Calculated properties

Within a mean-field microkinetic model on rev-vdW-DF2 (worse than guessing on published processes), thermal ALD of rhodium on Rh(111) with Rh(CH2CHCH2)3 as the precursor, followed by HI and then H2 (doses: 10 Pa for 2 s then 100 Pa for 10 s then 100 Pa for 10 s, with 5 s purges) (remark: this model missed its lab check; the precursor already loosens a ligand as it lands; the model has no sink for the precursor's carbon, so any that stays limits growth; by-products leave only because the model's crowding weakens their binding; self-limited growth) is found to have a net Rh atom uptake per ALD cycle at 300 °C of 1.0 atoms/nm² and a net Rh atom uptake per ALD cycle at 400 °C of 0.65 atoms/nm².